Cs2KBi (P63/mmc, hexagonal) (temperature: 600) was studied in self-consistent phonons (a learned potential corrected by PBEsol, on DFT's structure as the potential relaxed it when warm), where its lowest static phonon frequency in the supercell at 600 K from SCPH with a PBEsol-corrected machine-learning potential equals 13 cm⁻¹, its static frequency ω of the lowest-lying unit-cell-doubling phonon at T = 600 K by SCPH on a PBEsol-corrected potential equals 13 cm⁻¹, its static frequency of the lowest zone-centre optic mode at 600 K from SCPH using a potential corrected to PBEsol equals 23 cm⁻¹, its degree of anharmonicity at 600 K with zero-point vibrations included, from SCPH using a PBEsol-corrected machine-learning potential equals 0.59, its V_atom (600 K, SCPH, PBEsol-corrected machine-learned force field) equals 54.68 Å³/atom and its vibrational free energy at 600 K (SCPH, PBEsol-corrected ML potential) equals -331.2 meV atom⁻¹.